* Cu3VTe3Se (R3m): harmonic phonons in HSE06 (as a correction to r2SCAN's) one-dimensional root-mean-square displacement of tellurium at 298 K (HSE06) 0.1117 Å, average vibrational frequency of Te (HSE06) 119 1/cm